Computed values

Task: estimate the rVV10 result for W2CSe2 (#166).
Answer: minimum optical phonon frequency ω_min at the Γ point (imaginary modes negative) 100.3 cm^-1

Q: What does HSE06 give for SnMnSr2O6 (#87) (biaxial ε_∥ = -2.4%, (001) plane)?
A: The minimum optical phonon frequency ω_min at the Γ point (imaginary modes negative) is 114.5 cm^-1.

Task: estimate the MACE-MPA-0 (machine-learned potential) result for B1 cadmium monosulfide (biaxial ε_∥ = -1%, (110) plane).
Answer: minimum optical phonon frequency ω_min at the Γ point (imaginary modes negative) 120.1 cm^-1

Q: What does r²SCAN give for ZnMoN2 (P63mc) (+3% biaxial strain in the (10-10) plane, other dimensions held)?
A: The minimum optical phonon frequency ω_min at the Γ point (imaginary modes negative) is 55.31 cm^-1.

Task: estimate the GGA-PBEsol result for AlIrRuHf (#216) (in the unit cell of TiRuIrAl).
Answer: minimum optical phonon frequency ω_min at the Γ point (imaginary modes negative) 205.4 cm^-1

Q: What does GGA-PBEsol give for Pb5SeTe4 (C2/m) (+1% biaxial strain in the (010) plane)?
A: The minimum optical phonon frequency ω_min at the Γ point (imaginary modes negative) is 27.24 cm^-1.

Q: What does HSE06 give for NiIr2 (#164) (ε_[11-20] = +1%, uniaxial)?
A: The minimum optical phonon frequency ω_min at the Γ point (imaginary modes negative) is 93.76 cm^-1.

Q: What does MACE-MPA-0 (machine-learned potential) give for PdNiLaAs2 (#119)?
A: The minimum optical phonon frequency ω_min at the Γ point (imaginary modes negative) is -31.93 cm^-1.

Task: estimate the r²SCAN result for PdLa2Si3 (#25) (biaxial ε_∥ = +1%, (001) plane).
Answer: minimum optical phonon frequency ω_min at the Γ point (imaginary modes negative) 84.42 cm^-1

Task: estimate the HSEsol result for ZrRhNiCu (Pmmm).
Answer: minimum optical phonon frequency ω_min at the Γ point (imaginary modes negative) 152.7 cm^-1

Task: estimate the r²SCAN result for Au3RbSe2 (#164).
Answer: minimum optical phonon frequency ω_min at the Γ point (imaginary modes negative) 34.96 cm^-1

Q: What does GGA-PBEsol give for CuIr2 (P-3m1)?
A: The minimum optical phonon frequency ω_min at the Γ point (imaginary modes negative) is 110.1 cm^-1, the phonon-limited basal-plane resistivity at 300 K is 6.211 μΩ·cm, the phonon-limited resistivity along the c axis at 300 K is 5.224 μΩ·cm, the e-ph coupling constant is 0.265 and the electron mean free path λ (300 K) is 10.82 nm.

Task: estimate the GGA-PBEsol result for Sc2Ca3O6 (#139).
Answer: minimum optical phonon frequency ω_min at the Γ point (imaginary modes negative) -108.1 cm^-1, average high-frequency dielectric constant 4.149, mean long-wavelength refractive index 2.037 and signed birefringence (n_ε − n_ω) -0.008

Q: What does PET-OMAD-S (machine-learned potential) give for CaRuN (P42/mmc)?
A: The minimum optical phonon frequency ω_min at the Γ point (imaginary modes negative) is 33.96 cm^-1.

Q: What does rVV10 give for Sn2TiSe6 (#12) (in the unit cell of HfSn2Se6)?
A: The minimum optical phonon frequency ω_min at the Γ point (imaginary modes negative) is -103.1 cm^-1.

Task: estimate the PET-OMat-S (machine-learned potential) result for Cd5S4Se (R3m).
Answer: minimum optical phonon frequency ω_min at the Γ point (imaginary modes negative) 27.42 cm^-1